{"formula": "ε-Cu3Sn (100)", "sg": "Pmmn, no. 59", "case": "8.5 Å thick", "xc": "r²SCAN", "remark": "doubtful: it includes the strain energy of another functional's geometry", "surface energy per unit area [J m-2]": 0.97}
{"formula": "PdTeSe", "sg": "C2/m", "case": "(010) surface, 4.0 Å film", "xc": "RPBE", "remark": "doubtful: it includes the strain energy of another functional's geometry", "surface energy per unit area [J m-2]": 0.22}